Mg₂P₂O₇·2H₂O (C2, no. 5) by DFT-r2SCAN → formation energy from the elements -2.13 eV atom⁻¹
vanadium ruthenium germanide V₂Ru₃Ge₂ (R3m, no. 160) by DFT-PBE → V/N 14.8 Å³/atom